Simulation summary

Calculations on the reaction Ru(CH3NC(CH3)NCH2)(Me-amd)(CO)2* → Ru(Me-amd)(CO)2* + CH3NC(CH3)NCH2* on Ru(10-11) (Me-amd: N,N'-dimethylacetamidinate) with optB88-vdW//rev-vdW-DF2 (remark: the same calculation in rev-vdW-DF2 missed its lab check; the top lies below the separated reactants or products) yield a reaction barrier measured from the adsorbed reactant of -0.04 eV.